Relaxed structures from a DFT study of the reaction OH* + NH3 → NH2* + H2O (surface group's replacement) on amorphous InGaZnO4 with 6.9 OH per nm²

They can include metastable forms, forms that only their symmetry keeps from distorting, and reference structures, such as a clean host or a free molecule. Many lattices were held, and may come from another functional. Learned potentials proposed many of the starting structures, and made any amorphous part.

A slab (12 Ga, 15 H, 12 In, 1 N, 54 O and 12 Zn atoms), relaxed in r2SCAN+rVV10 with the first 49 atoms held:
106
Lattice="10.829 0 0 0.3179 10.7511 0 0 0 27.5" pbc="T T F"
H 6.159 1.301 6.038
H 9.985 6.903 6
O 6.706 1.677 6.732
H 1.831 8.44 6.737
O 10.09 6.826 6.95
O 8.868 9.608 7.05
H 6.772 5.285 7.134
O 2.513 8.651 7.381
H 3.297 10.146 7.561
Zn 3.717 7.121 7.902
Zn 6.086 3.032 8.03
O 6.423 4.947 7.963
O 2.601 5.678 8.016
In 7.698 0.346 8.124
Zn 0.766 6.134 8.088
Ga 9.493 8.29 8.071
O 3.888 10.652 8.162
O 5.386 7.717 8.442
O 4.489 2.702 9.114
O 0.259 7.92 9.051
O 1.716 3.176 9.243
Zn 1.709 9.127 9.236
Ga 4.83 9.322 9.173
O 7.258 2.042 9.269
In 2.622 1.39 9.402
H 9.552 5.044 9.396
O 10.501 5.272 9.447
O 6.345 10.305 9.376
O 8.415 7.617 9.45
In 3.377 4.463 9.578
In 6.727 6.307 9.645
O 9.246 10.389 9.787
O 0.994 0.127 9.881
O 3.435 8.629 10.243
In 5.629 1.426 10.6
O 8.09 4.944 10.619
O 4.987 5.459 10.582
Ga 10.218 0.599 10.681
O 9.913 2.411 10.734
Zn 8.079 2.971 10.749
In 10.23 7.105 10.838
In 7.68 9.351 10.783
In 0.573 3.853 10.89
O 3.678 0.929 11.12
O 2.184 5.177 11.183
Zn 4.381 7.154 11.381
O 6.287 7.765 11.385
O 6.467 2.804 11.964
Zn 2.419 8.977 11.968
O 0.575 8.495 11.887
O 6.564 0.069 11.968
O 1.548 2.364 12.121
O 10.4 5.527 12.224
Zn 5.669 4.585 12.299
Ga 8.669 4.973 12.447
O 8.785 8.319 12.397
O 9.971 0.344 12.526
Ga 2.892 1.194 12.865
O 3.298 7.321 12.912
Ga 7.156 7.565 13.148
Ga 10.273 9.332 13.081
O 8.888 3.259 13.179
O 7.165 5.713 13.224
In 2.293 5.438 13.279
O 3.025 10.111 13.334
In 10.754 2.175 13.435
In 6.532 1.268 13.583
O 4.258 4.622 13.687
O 4.44 1.64 13.896
O 5.976 8.526 14.225
Zn 4.087 8.629 14.151
O 1.632 1.343 14.471
O 0.959 4.076 14.521
Ga 4.702 3.231 14.779
O 10.813 9.613 14.832
O 1.315 6.61 14.851
O 7.512 0.04 14.95
O 6.58 2.939 15.048
Ga 8.389 3.317 14.987
O 8.347 7.827 15.144
Zn 1.871 10.29 15.164
H 1.848 7.297 15.309
O 9.768 2.127 15.471
O 9.118 4.914 15.458
Ga 7.112 9.209 15.537
Ga 0.176 5.365 15.727
Zn 9.255 0.329 15.766
O 2.904 8.701 15.76
In 1.436 2.565 16.106
Zn 10.219 8.407 16.198
O 3.572 3.202 16.293
Ga 8.395 6.382 16.329
H 3.327 8.819 16.618
H 3.566 4.026 16.795
H 6.058 6.062 16.802
O 10.178 6.674 16.914
O 1.314 0.672 17.015
O 0.945 4.32 17.19
O 6.663 9.257 17.287
O 9.681 9.942 17.333
N 6.864 6.287 17.38
H 6.591 8.334 17.595
H 0.62 0.455 17.651
H 8.809 9.812 17.742
H 0.457 4.376 18.017
H 6.899 5.593 18.119

A slab (12 Ga, 15 H, 12 In, 1 N, 54 O and 12 Zn atoms), relaxed in r2SCAN+rVV10 with the first 49 atoms held:
106
Lattice="10.829 0 0 0.3179 10.7511 0 0 0 27.5" pbc="T T F"
H 6.159 1.301 6.038
H 9.985 6.903 6
O 6.706 1.677 6.732
H 1.832 8.44 6.737
O 10.09 6.826 6.95
O 8.868 9.608 7.05
H 6.772 5.285 7.134
O 2.513 8.651 7.381
H 3.297 10.146 7.561
Zn 3.717 7.121 7.902
Zn 6.086 3.032 8.03
O 6.423 4.947 7.963
O 2.601 5.678 8.016
In 7.698 0.346 8.124
Zn 0.766 6.134 8.088
Ga 9.493 8.29 8.071
O 3.888 10.652 8.162
O 5.386 7.717 8.442
O 4.489 2.702 9.114
O 0.259 7.92 9.051
O 1.716 3.176 9.243
Zn 1.709 9.127 9.236
Ga 4.83 9.322 9.173
O 7.258 2.042 9.269
In 2.622 1.39 9.402
H 9.552 5.044 9.396
O 10.501 5.272 9.447
O 8.415 7.617 9.45
O 6.345 10.305 9.376
In 3.377 4.463 9.578
In 6.727 6.307 9.645
O 9.246 10.39 9.787
O 0.994 0.127 9.881
O 3.435 8.628 10.243
In 5.629 1.426 10.6
O 8.09 4.944 10.619
O 4.987 5.459 10.582
Ga 10.218 0.599 10.681
O 9.913 2.411 10.734
Zn 8.079 2.971 10.749
In 10.23 7.105 10.838
In 7.68 9.351 10.783
In 0.573 3.853 10.89
O 3.678 0.929 11.12
O 2.184 5.177 11.183
Zn 4.381 7.154 11.381
O 6.286 7.765 11.385
O 6.467 2.804 11.964
Zn 2.419 8.978 11.968
O 0.563 8.509 11.882
O 6.584 0.074 11.977
O 1.541 2.363 12.126
O 10.406 5.536 12.22
Zn 5.666 4.574 12.296
Ga 8.677 4.978 12.443
O 9.956 0.346 12.531
O 8.767 8.311 12.458
Ga 2.894 1.194 12.874
O 3.294 7.319 12.904
Ga 7.108 7.542 13.092
Ga 10.279 9.335 13.099
O 8.903 3.29 13.203
O 7.174 5.708 13.224
In 2.288 5.436 13.285
O 3.036 10.107 13.334
In 10.754 2.179 13.456
In 6.541 1.262 13.604
O 4.254 4.616 13.667
O 4.448 1.651 13.899
O 5.992 8.487 14.191
Zn 4.088 8.611 14.16
O 1.633 1.337 14.471
O 0.959 4.077 14.539
Ga 4.731 3.252 14.78
O 1.305 6.618 14.839
O 10.802 9.613 14.853
O 6.6 2.936 15.035
Ga 8.402 3.367 15.015
O 7.435 0.037 15.065
Zn 1.891 10.292 15.206
H 1.851 7.289 15.305
O 9.746 2.122 15.47
O 9.113 4.955 15.555
O 8.324 7.927 15.563
Ga 6.983 9.198 15.592
Zn 9.23 0.313 15.74
Ga 0.191 5.374 15.763
O 2.921 8.69 15.758
In 1.491 2.569 16.109
O 3.618 3.199 16.3
Zn 10.237 8.419 16.271
Ga 8.439 6.369 16.583
H 3.44 8.793 16.566
H 3.664 4.003 16.832
O 1.409 0.681 17.039
O 10.284 6.675 16.996
O 5.898 9.236 17.058
O 0.979 4.303 17.2
H 5.802 10.128 17.406
O 9.96 10.063 17.381
H 0.62 0.43 17.542
N 6.937 5.998 17.58
H 6.451 6.849 17.851
H 0.519 4.366 18.043
H 9.288 9.996 18.067
H 7.083 5.442 18.414

A slab (12 Ga, 15 H, 12 In, 1 N, 54 O and 12 Zn atoms), relaxed in r2SCAN+rVV10 with the first 49 atoms held:
106
Lattice="10.829 0 0 0.3179 10.7511 0 0 0 27.5" pbc="T T F"
H 6.159 1.301 6.038
H 9.985 6.903 6
O 6.706 1.677 6.732
H 1.831 8.44 6.737
O 10.09 6.826 6.95
O 8.868 9.608 7.05
H 6.772 5.285 7.134
O 2.513 8.651 7.381
H 3.297 10.146 7.561
Zn 3.717 7.121 7.902
Zn 6.086 3.032 8.03
O 6.423 4.947 7.963
O 2.601 5.678 8.016
In 7.698 0.346 8.124
Zn 0.766 6.134 8.088
Ga 9.493 8.29 8.071
O 3.888 10.652 8.162
O 5.386 7.717 8.442
O 4.489 2.702 9.114
O 0.259 7.92 9.051
O 1.716 3.176 9.243
Zn 1.709 9.127 9.236
Ga 4.83 9.322 9.173
O 7.258 2.042 9.269
In 2.622 1.39 9.402
H 9.552 5.044 9.396
O 10.501 5.272 9.447
O 6.345 10.305 9.376
O 8.415 7.617 9.45
In 3.377 4.463 9.578
In 6.727 6.307 9.645
O 9.246 10.389 9.787
O 0.994 0.127 9.881
O 3.435 8.629 10.243
In 5.629 1.426 10.6
O 8.09 4.944 10.619
O 4.987 5.459 10.582
Ga 10.218 0.599 10.681
O 9.913 2.411 10.734
Zn 8.079 2.971 10.749
In 10.23 7.105 10.838
In 7.68 9.351 10.783
In 0.573 3.853 10.89
O 3.678 0.929 11.12
O 2.184 5.177 11.183
Zn 4.381 7.154 11.381
O 6.287 7.765 11.385
O 6.467 2.804 11.964
Zn 2.419 8.977 11.968
O 0.564 8.509 11.88
O 6.583 0.074 11.977
O 1.541 2.364 12.126
O 10.405 5.535 12.22
Zn 5.667 4.577 12.296
Ga 8.677 4.976 12.444
O 9.955 0.346 12.53
O 8.768 8.311 12.453
Ga 2.895 1.195 12.873
O 3.294 7.319 12.903
Ga 7.112 7.543 13.094
Ga 10.279 9.336 13.095
O 8.902 3.288 13.204
O 7.174 5.709 13.224
In 2.289 5.434 13.284
O 3.039 10.107 13.333
In 10.753 2.178 13.454
In 6.538 1.262 13.604
O 4.254 4.616 13.668
O 4.446 1.654 13.899
O 5.995 8.492 14.193
Zn 4.092 8.613 14.155
O 1.632 1.334 14.468
O 0.96 4.073 14.538
Ga 4.731 3.253 14.781
O 1.307 6.613 14.838
O 10.808 9.615 14.847
O 6.599 2.935 15.037
Ga 8.402 3.361 15.016
O 7.441 0.037 15.06
Zn 1.895 10.29 15.202
H 1.855 7.286 15.3
O 9.749 2.119 15.471
O 8.34 7.917 15.525
O 9.116 4.947 15.555
Ga 7.003 9.192 15.588
Zn 9.235 0.31 15.74
Ga 0.192 5.369 15.762
O 2.92 8.685 15.752
In 1.488 2.565 16.107
O 3.615 3.196 16.299
Zn 10.251 8.413 16.257
Ga 8.441 6.372 16.567
H 3.424 8.774 16.57
H 3.662 3.997 16.836
O 1.413 0.677 17.037
O 10.285 6.674 16.989
O 5.965 9.211 17.087
O 0.979 4.299 17.201
H 5.839 10.103 17.424
O 9.958 10.052 17.374
H 0.628 0.426 17.547
N 6.931 6.02 17.558
H 6.462 6.878 17.84
H 0.516 4.36 18.041
H 9.285 9.981 18.058
H 7.068 5.45 18.384
